Computed values

gaseous LaO(OH) (name: hydroxooxolanthanum) was studied in binary-encounter-Bethe (BEB) theory on G0W0 levels//ωB97X-D3(BJ) (remark: not checked against measurements), where its electron-impact ionization rate coefficient (Maxwellian electrons, kT = 2 eV) equals 7.3e-16 m³/s, its electron-impact ionization rate coefficient (Maxwellian electrons, kT = 3 eV) equals 4.4e-15 m³/s, its electron-impact ionization rate coefficient (Maxwellian electrons, kT = 5 eV) equals 2.2e-14 m³/s and its electron-impact ionization rate coefficient (Maxwellian electrons, kT = 10 eV) equals 8.9e-14 m³/s.
Within binary-encounter-Bethe (BEB) theory on G0W0 levels//ωB97X-D3(BJ), gaseous NbCl5(NH3) (name: amminepentachloroniobium) (remark: not checked against measurements) is found to have an electron-impact ionization rate coefficient (Maxwellian electrons, kT = 2 eV) of 5.3e-16 m³/s, an electron-impact ionization rate coefficient (Maxwellian electrons, kT = 3 eV) of 5e-15 m³/s, an electron-impact ionization rate coefficient (Maxwellian electrons, kT = 5 eV) of 3.5e-14 m³/s and an electron-impact ionization rate coefficient (Maxwellian electrons, kT = 10 eV) of 1.8e-13 m³/s.
gaseous 1-C4F8 (name: octafluoro-1-butene) was studied in binary-encounter-Bethe (BEB) theory on G0W0 levels//ωB97X-D3(BJ) (remark: not checked against measurements), where its electron-impact ionization rate coefficient (Maxwellian electrons, kT = 2 eV) equals 5.8e-17 m³/s, its electron-impact ionization rate coefficient (Maxwellian electrons, kT = 3 eV) equals 7.1e-16 m³/s, its electron-impact ionization rate coefficient (Maxwellian electrons, kT = 5 eV) equals 7.3e-15 m³/s and its electron-impact ionization rate coefficient (Maxwellian electrons, kT = 10 eV) equals 5.8e-14 m³/s.
gaseous TaO(NH2)3 (name: triamidooxotantalum) was studied in binary-encounter-Bethe (BEB) theory on G0W0 levels//ωB97X-D3(BJ) (remark: not checked against measurements), where its electron-impact ionization rate coefficient (Maxwellian electrons, kT = 2 eV) equals 4.3e-16 m³/s, its electron-impact ionization rate coefficient (Maxwellian electrons, kT = 3 eV) equals 3.4e-15 m³/s, its electron-impact ionization rate coefficient (Maxwellian electrons, kT = 5 eV) equals 2.1e-14 m³/s and its electron-impact ionization rate coefficient (Maxwellian electrons, kT = 10 eV) equals 1.1e-13 m³/s.